BiCu₂LaO₂Se₂ (P4mm), (100) plane strained biaxially by +1% by MACE-MPA-0 (machine-learned potential) -> lowest optical phonon frequency at Γ (imaginary shown as negative) 11.69 cm^-1
yttrium palladium phosphide YPd₂P₂ (P4/mmm) by PET-OMat-S (machine-learned potential) -> formation enthalpy -0.90 eV per atom
NaGeP (P6₃mc) by revTPSS -> directional harmonic mean hole mass ⟨1/mh*⟩⁻¹ 0.453 m_e
cesium indium selenide CsInSe₂ (I4̄m2) by SG4 -> lowest optical phonon frequency at Γ (imaginary shown as negative) 53.80 cm^-1